Hf₂Pd intermetallic (space group I4/mmm, no. 139), (103) face, outermost layer Hf₂Pd, subsurface Hf₂Pd; r2SCAN meta-GGA; half the trace of the surface stress tensor (tensile positive): 1.8 N/m
α-SnF₂ (space group C2/c, no. 15), (101̄) face, outermost layer F, subsurface Sn; r2SCAN meta-GGA; half the trace of the surface stress tensor (tensile positive): -0.1 N/m
brezinaite (Cr3S4) (space group C2/m), (001) surface, ending in half a plane of Cr over S; r2SCAN meta-GGA; half the trace of the surface stress tensor (tensile positive): -0.1 N/m
cerium gold silicide (CeAu₄Si₂) (space group Cmmm, no. 65), (110) face, outermost layer half a layer of Ce, subsurface Au; r2SCAN meta-GGA; half the trace of the surface stress tensor (tensile positive): 1.5 N/m
ordered Cd₀.₇₅Zn₀.₂₅S (space group P4̄3m, no. 215), (100) face, outermost layer half a layer of Cd, subsurface 2 S; r2SCAN meta-GGA; half the trace of the surface stress tensor (tensile positive): -0.2 N/m
calcium zinc silicide (Ca₂ZnSi₃) (space group Fmmm, no. 69), (111) face, outermost layer ZnSi, subsurface 2 Ca; r2SCAN meta-GGA; half the trace of the surface stress tensor (tensile positive): 0.8 N/m
CaSc₄Pd₅ intermetallic (space group P4/mmm, no. 123), (101) face, outermost layer half a layer of CaPd, subsurface ScPd; r2SCAN meta-GGA; half the trace of the surface stress tensor (tensile positive): 0.6 N/m
CoPd₂Pt intermetallic (space group P4mm, no. 99), (100) face, outermost layer half a layer of CoPd, subsurface PdPt; r2SCAN meta-GGA; half the trace of the surface stress tensor (tensile positive): 1.5 N/m